{"compound": "tetragonal La4GeSe3", "space_group": "I4/mmm", "method": "r2SCAN+rVV10", "Drude plasma energy ħΩ_p [eV]": 3.75, "Fermi-surface rms average of vF [×10⁵ m/s]": 6.20, "ρ0 × λ [×10⁻¹⁶ Ω m²]": 22.4, "smallest principal plasma frequency [eV]": 3.46, "plasma frequency along the direction where it is highest [eV]": 3.88, "electrical resistivity times electron mean free path (ρ·λ) for transport along the best axis [×10⁻¹⁶ Ω m²]": 21.1}
{"compound": "TiMoNi6", "space_group": "Pmm2", "method": "DFT (r2SCAN)", "Drude plasma energy ħΩ_p [eV]": 3.19, "Fermi-surface rms average of vF [×10⁵ m/s]": 2.46, "ρ0 × λ [×10⁻¹⁶ Ω m²]": 13.5, "smallest principal plasma frequency [eV]": 2.64, "plasma frequency along the direction where it is highest [eV]": 3.68, "electrical resistivity times electron mean free path (ρ·λ) for transport along the best axis [×10⁻¹⁶ Ω m²]": 10.1}
{"compound": "orthorhombic ordered Hf2.5Ti2.5Sn3", "space_group": "Amm2", "method": "DFT (r2SCAN)", "Drude plasma energy ħΩ_p [eV]": 2.14, "Fermi-surface rms average of vF [×10⁵ m/s]": 2.48, "ρ0 × λ [×10⁻¹⁶ Ω m²]": 28.3, "smallest principal plasma frequency [eV]": 1.81, "plasma frequency along the direction where it is highest [eV]": 2.67, "electrical resistivity times electron mean free path (ρ·λ) for transport along the best axis [×10⁻¹⁶ Ω m²]": 19.9}
{"compound": "monoclinic Al3Nb2Ti4C3", "space_group": "C2/c", "method": "DFT (r2SCAN)", "Drude plasma energy ħΩ_p [eV]": 2.90, "Fermi-surface rms average of vF [×10⁵ m/s]": 3.44, "ρ0 × λ [×10⁻¹⁶ Ω m²]": 22.0, "smallest principal plasma frequency [eV]": 2.82, "plasma frequency along the direction where it is highest [eV]": 2.96, "electrical resistivity times electron mean free path (ρ·λ) for transport along the best axis [×10⁻¹⁶ Ω m²]": 19.6}
{"compound": "cubic ZnRhRuV", "space_group": "F-43m", "method": "DFT (r2SCAN)", "Drude plasma energy ħΩ_p [eV]": 1.80, "Fermi-surface rms average of vF [×10⁵ m/s]": 3.68, "ρ0 × λ [×10⁻¹⁶ Ω m²]": 60.4}
{"compound": "monoclinic Y6GeAs2Te3", "space_group": "C2/m", "method": "r2SCAN+rVV10", "Drude plasma energy ħΩ_p [eV]": 3.67, "Fermi-surface rms average of vF [×10⁵ m/s]": 6.58, "ρ0 × λ [×10⁻¹⁶ Ω m²]": 24.9, "smallest principal plasma frequency [eV]": 3.07, "plasma frequency along the direction where it is highest [eV]": 3.95, "electrical resistivity times electron mean free path (ρ·λ) for transport along the best axis [×10⁻¹⁶ Ω m²]": 21.8}
{"compound": "orthorhombic La5CO4", "space_group": "Immm", "method": "DFT (r2SCAN)", "Drude plasma energy ħΩ_p [eV]": 4.71, "Fermi-surface rms average of vF [×10⁵ m/s]": 6.61, "ρ0 × λ [×10⁻¹⁶ Ω m²]": 15.2, "smallest principal plasma frequency [eV]": 4.23, "plasma frequency along the direction where it is highest [eV]": 5.20, "electrical resistivity times electron mean free path (ρ·λ) for transport along the best axis [×10⁻¹⁶ Ω m²]": 12.6}
{"compound": "monoclinic SnY4PS2", "space_group": "P2/m", "method": "DFT (r2SCAN)", "Drude plasma energy ħΩ_p [eV]": 3.66, "Fermi-surface rms average of vF [×10⁵ m/s]": 6.62, "ρ0 × λ [×10⁻¹⁶ Ω m²]": 24.9, "smallest principal plasma frequency [eV]": 3.60, "plasma frequency along the direction where it is highest [eV]": 3.75, "electrical resistivity times electron mean free path (ρ·λ) for transport along the best axis [×10⁻¹⁶ Ω m²]": 24.2}